Computed values

compound & symmetry & functional & remark & result \\
\hline
CdZnO2 & P3m1 & SevenNet-0 (machine-learned potential) & - & elastic tensor component C$_{44}$ 20.20 GPa; Poisson's ratio (Voigt–Reuss–Hill average) 0.390; longitudinal sound speed in the polycrystalline material 4.852 km/s; transverse wave speed c$_{T}$ in a polycrystalline solid 2.061 km/s; Θ$_{D}$ (elastic) 283.8 K \\
tetragonal MnFeNi$_{2}$ & P4/mmm & SevenNet-l3i5 (machine-learned potential) & - & elastic tensor component C$_{44}$ 110.5 GPa; Poisson's ratio (Voigt–Reuss–Hill average) 0.322 \\
tetragonal WV$_{2}$MoO$_{10}$ & P-4 & SevenNet-l3i5+D3(BJ) (machine-learned potential) & doubtful: it relaxed to a cell whose proportions differ from the given one's by over 8% & elastic tensor component C$_{44}$ 32.15 GPa \\
trigonal InGa$_{5}$P$_{6}$ & P3m1 & GFN1-xTB (tight binding) & - & elastic tensor component C$_{44}$ 29.95 GPa \\